Simulation summary

- Mg2AuRh in P4/mmm: PET-OMAD-S (machine-learned potential) shear modulus (Hill average) 35.15 GPa, Young's modulus (Hill average) 95.17 GPa, elastic constant C11 175.0 GPa, elastic constant C12 48.46 GPa, elastic constant C13 103.7 GPa, elastic constant C33 114.1 GPa
- AlIn2B2As5 in Cm: DFT (PBEsol) shear modulus (Hill average) 45.93 GPa, Young's modulus (Hill average) 115.8 GPa, highest zone-centre vibration of the computed cell 600.9 cm⁻¹, energy of mixing from Al3B2As5 and In3B2As5 in the Imm2 structure -0.691 meV/atom, Poisson's ratio (Hill average) 0.260, Vickers hardness (empirical estimate) 6.936 GPa